DFT results

Bi(0001) bonded to TiO2(001) (anatase type) by r²SCAN+rVV10 (remark: this method failed a lab check: a work of adhesion's change between two substrates) => θc 55 deg
Sc(0001) bonded to sinoite-type Si2N2O(110) by r²SCAN+rVV10 (remark: this method failed its lab check) => θc 0 deg
Cr(110) bonded to WC-terminated ζ-Fe2N-type W2C(110) by r²SCAN+rVV10 => θc 56 deg
Ti(0001) bonded to Ga-terminated 211 MAX-type Ti2GaC(0001) by r²SCAN+rVV10 (remark: this method failed its lab check) => θc 42 deg
Al(111) bonded to Mg-terminated aluminium diboride-type MgB2(0001) by r²SCAN+rVV10 => θc 32 deg
Au(001) bonded to Co2Si-type Ni2Si(100) by r²SCAN+rVV10 => θc 0 deg
Cr(110) bonded to Al-terminated 312 MAX-type Ti3AlC2(0001) by r²SCAN+rVV10 => θc 74 deg
NiAl(110) bonded to CuAl2-type Ta2Si(101) by r²SCAN+rVV10 => θc 35 deg